crystal, space group, system, functional, remark, result
lithium niobite (LiNbO2), -, "biaxial ε_∥ = +0.8%, (11-20) plane", r²SCANh, -, theoretical smallest valence-to-conduction band gap at the same k-point 2.302 eV
K2AgAuH6, I4/mmm, -, MS2, doubtful: it includes the strain energy of another functional's geometry, ΔE_f -0.09 eV per atom
InGa3As2SbP, "Pm, #6", -, r2SCAN, -, lattice parameter a 7.164 angstrom; unit-cell parameter b 4.129 angstrom; lattice parameter c 7.185 angstrom; mass density 5.193 g/cm^3; nearest-neighbor distance averaged over all atoms 2.468 angstrom; conventional-cell β 109.5 deg
Cr4Ir3Rh, I4/mmm, -, PBEsol, -, theoretical band gap 0.00 eV
EuGe2-type BaSi2, -, sheared by +5.4% between the [0001] and [1-100] axes, r2SCAN, -, DOS near E_F (about ±0.2 eV) 0.287 states/eV per atom; mean carrier speed at the Fermi energy 5.664 10⁵ m/s; directionally averaged bare plasma frequency 3.440 eV; mean ρ_0 × λ over crystal directions 28.07 10⁻¹⁶ Ω m²; total energy per atom referenced to zero strain 11.52 meV per atom; shear stress τ 2.614 GPa
ordered Si0.5Ge0.125Sn0.375, "Amm2, #38", -, MACE-MPA-0 (machine-learned potential), -, frequency of the lowest Γ-point optical mode (negative values denote imaginary frequencies) 57.40 cm⁻¹
ordered Ba0.25Sr0.75O, "Pm-3m, #221", -, PBEsol, doubtful: two programs disagree under PBEsol, ε(0) 43.2
SrV2O6, "C2/m, #12", "biaxial ε_∥ = +1.6%, (010) plane", PBEsol, without LO-TO splitting, highest Γ-point phonon frequency 914 cm⁻¹
Cs2KInBr4, "P2/m, #10", -, LDA, -, cell volume per atom 37.7 A^3/atom
ordered InAs0.4Sb0.6, "Imm2, #44", "biaxial ε_∥ = -4.5%, (001) plane", LDA, -, cell volume per atom 30.0 A^3/atom
Si5Ge, "I-4m2, #119", -, r2SCAN, -, cell volume per atom 20.5 A^3/atom
Ir4Ni, "R-3m, #166", -, r2SCAN, -, theoretical band gap 0.00 eV
Sc2AlGaN4, "C2/m, #12", "+2.4% biaxial strain parallel to (001), zero out-of-plane strain", PBEsol, without LO-TO splitting, highest Γ-point phonon frequency 624 cm⁻¹
RbYIn2I6, "R3, #146", -, SevenNet-0 (machine-learned potential), -, cell volume per atom 51.0 A^3/atom
LaY2In, "P4/mmm, #123", -, PBEsol, -, frequency of the lowest Γ-point optical mode (negative values denote imaginary frequencies) 76.63 cm⁻¹
Ga2AlBP4, "R3m, #160", "biaxial ε_∥ = -2.25%, (11-20) plane", HSE06, -, theoretical band gap 1.44 eV